Q: What does r2SCAN meta-GGA give for a random alloy of Cu2HgGe0.6Sn0.4S4 [I-42m]?
A: The average germanium–sulfur nearest-neighbour (NN) separation is 2.26 Å and the average tin–sulfur nearest-neighbour (NN) separation is 2.43 Å.

Q: What does r²SCAN with HSE06 band edges give for Dy vacancy in Dy2O3 [Ia-3] (site 8a at 0 0 0)?
A: The non-4f unpaired-electron count for net charge -2 is 1 and the non-4f unpaired-electron count for net charge -3 is 0.00.

Task: estimate the r²SCAN+rVV10 result for TaIrSe4 [Cm, monoclinic].
Answer: E_exf 21.9 meV/Å², per-atom exfoliation energy 77 meV/atom and electrostatic potential step across the monolayer 0.06 eV

Task: estimate the HSE06 hybrid DFT result for F substituting for O complexed with Ca substituting for Hf (F(O)–Ca(Hf)) in monoclinic HfO2.
Answer: association energy for Fermi energy at mid-gap (energy released on pairing) 1.02 eV and association energy for Fermi energy at the conduction band edge (energy released on pairing) 0.82 eV

Q: What does r2SCAN meta-GGA give for migration of the As interstitial in β-Ga2O3 (q=+5) (remark: r2SCAN's barrier changed by +0.31 eV from the smaller supercell to the larger, so it may not be converged in the cell's size; In r2SCAN a form with the displaced host atom further from the guest, or the host further rearranged, lies up to 0.4 eV below the lowest compact form; this method missed its lab check)?
A: The migration barrier along [0 0 1] is 1.36 eV.

Q: What does r²SCAN with HSE06 band edges give for Mg on Ga's site in MgGa2SiN4 [I-42m] (in the growth that favours it most) (remark: further charges may be stable)?
A: The defect formation energy at mid-gap is 0.67 eV.

Task: estimate the r²SCAN with HSE06 band edges result for Li at an interstitial site (Li(i)) in α-Bi2O3 (at the chemical potential limit most favorable to the defect) (remark: further charges may be stable).
Answer: defect formation energy at mid-gap 0.50 eV

Task: estimate the r2SCAN meta-GGA result for AgMg2InS4 (001) [I-42m, tetragonal] (top layer half a layer of AgIn, then 2 S, from the bulk band edges).
Answer: ionization potential 7.04 eV